Formula & Symmetry & Case & Method & Remark & Result \\
\hline
Hf1 Mg1 N4 Sc2 & P2/m & - & PBEsol & - & E_form -1.79 eV/atom \\
Ti4Ag & I4/mmm & - & r2SCAN & doubtful & intrinsic resistivity at 300 K 156.5 uOhm cm \\
Al2 As2 In3 P3 & R3m & at 3 GPa & LDA & - & calculated band gap 0.80 eV \\
Be1 Se1 Te4 Zn4 & Imm2 & +1.5% biaxial strain in the (001) plane & r2SCAN & without LO-TO splitting & maximum zone-center phonon frequency (no LO-TO splitting) 438 1/cm \\